Simulation summary

formula, system, method, remark, result
Pt(111)/AlAsO4(0001) junction, -, r2SCAN+rVV10, -, closest atomic contact across the interface 2.08 Å; interfacial dipole energy 0.80 eV
film of PtGe on ZnS(110), -, r2SCAN, -, energy per unit interface area 0.85 J/m2
amorphous Mg0.7Si0.3O0.95N0.24 on GaN, -, r2SCAN with hybrid band edges, a learned potential made the glass, hole injection barrier 0.309 eV
HoTe(100)/GaAs(110) junction, -, r2SCAN+rVV10, this method failed a lab check: work of separation, work of separation (WoS) 1.06 J/m2
film of Ir on CdSe(0001), -, r2SCAN, -, energy per unit interface area 1.67 J/m2
TaN(11-20) [P-6m2]/NiPS3(001) junction, -, r2SCAN+rVV10, -, closest atomic contact across the interface 2.49 Å; interfacial dipole energy -0.21 eV
film of Pt2Si3(0001) on HgF2(111), -, r2SCAN+rVV10 with HSE06 band edges, this method failed a lab check: a barrier's change between two metals on one substrate, Schottky barrier Φn -0.38 eV; Schottky barrier Φp 2.86 eV
KNdTe2(10-14)/AlAs(110) junction, -, r2SCAN+rVV10, -, work of separation (WoS) 0.33 J/m2; closest atomic contact across the interface 2.63 Å; interfacial dipole energy -0.69 eV
film of Ra(111) on Cu2HgSiS4(010), -, r2SCAN+rVV10 with HSE06 band edges, this method failed a lab check: a barrier's change between two metals on one substrate, Schottky barrier Φn 0.98 eV; Schottky barrier Φp 0.66 eV
"I-42d MgGeP2(101) on I-42d AgAlSe2(101), fit 3", -, r2SCAN+rVV10, -, minimum atom–atom separation across the interface 2.30 Å
"GaAs(110)/AlInP2(100) [zincblende (110)] junction, lattice match 3", -, r2SCAN+rVV10, -, interfacial separation energy per unit area 1.11 J/m2; minimum atom–atom separation across the interface 2.34 Å; dipole at the interface -0.08 eV
Cu(001)/tetragonal zirconia-structured ZrO2(001) interface, -, r2SCAN+rVV10, -, interface distance d_int 1.79 Å
film of Y2In on 4H-SiC(0001), -, r2SCAN, -, energy per unit interface area 1.58 J/m2
ZrSi2(010)/Si(001) interface with In substituted for Si, 1.69 x 10^14 cm^-2, r2SCAN, the contact is strongly strained; an idealized interface; this method failed its lab check, "E(Si site, interior of Si) − E(main interface site) 0.83 eV; relative energy (Si site in the 7th atomic layer of Si vs. main interface site) 0.80 eV; solute energy relative to the main interface site (Si site, third atomic layer on the Si side) 0.42 eV; site energy when replacing a host atom in the second silicon atomic layer, with the main interface site taken as zero 0.23 eV; relative energy when substituting for Si in the first Si atomic layer (main interface site = 0) 0.42 eV; relative energy (Si site in the 2nd atomic layer of ZrSi2 vs. main interface site) 0.00 eV"
Pnma Pt2Ge3(001) on Fm-3m CdO(100), -, r2SCAN+rVV10, this method failed a lab check: work of separation, work of separation (WoS) 1.64 J/m2
junction between LaSc0.75Lu0.25O3 and SrZrO3 (substrate: SrZrO3(001)), -, a dielectric-dependent hybrid with spin–orbit coupling, this method failed a lab check: barrier for electrons, ΔEc (second layer relative to the first layer) -0.836 eV